carbon diffusion along the Σ11 (113)[1-10] symmetric tilt grain boundary in face-centered cubic gold
functional: RPBE
remark: the same calculation in r2SCAN missed its lab check
interstitial C migration energy along [1-10]: 0.50 eV
interstitial C migration energy along [33-2]: 0.69 eV

C diffusion along the coincident-site Cu(111)/Si<sub>3</sub>N<sub>4</sub>(0001) heterointerface (β-Si<sub>3</sub>N<sub>4</sub>), 9:1 lattice match, 0° rotation, strains of -0.3% and -0.3% in Si<sub>3</sub>N<sub>4</sub>
functional: r²SCAN
remark: this method missed its lab check; an idealized interface
interstitial C migration energy along [-101]: 1.76 eV
interstitial C migration energy along [1-21]: 1.76 eV